PBE run on (100)-oriented orthorhombic SnGeO4 surface (space group Cmmm), 9.8 Å film finished: EA = 7.2 eV
SCAN run on rock-salt YN (space group Fm-3m), (110) surface, 3.5 Å film finished: EA = 1.7 eV
LDA run on 3R-MoSSe (space group R3m), sheet, 2 layers (remark: doubtful) finished: EA = 3.7 eV
HSE06@PBE run on (11-20)-oriented rhombohedral MgZnTe2 surface (space group R3m), 8.8 Å film finished: EA = 3.1 eV
r²SCAN run on MoW2S3Te3, 2D form (remark: doubtful) finished: EA = 4.7 eV
r2SCAN+rVV10 run on monoclinic Bi4Sb2Te9 (space group C2/m), 2D form, 1 layer finished: EA = 4.3 eV
PBE+D3(BJ) run on (010)-oriented monoclinic Al4P3As surface (space group Cm), 9.8 Å film finished: EA = 4.7 eV
HSE06@PBE run on orthorhombic tridymite (silicon(IV) oxide) (space group C2221), (110) surface plane, 13.2 Å film finished: EA = 4.4 eV; vs measured: SiO2 (amorphous): electron affinity 0.9 eV (300 K, approximate)
PBEsol run on (110)-oriented zinc-blende SiGe surface, 7.8 Å film, hydrogen-capped finished: EA = 3.4 eV
HSE06 run on tungsten(IV) telluride, 2D form finished: EA = 3.3 eV
PBE run on (010)-oriented monoclinic hafnium(IV) oxide surface (space group P21/c), 5.2 Å film finished: EA = 1.7 eV; vs measured: HfO2 (phase not stated): electron affinity 2.7 eV
PBE run on Rb3Bi, (0001) film, about 12 Å thick, with Cs for the outermost Rb finished: EA = 1.8 eV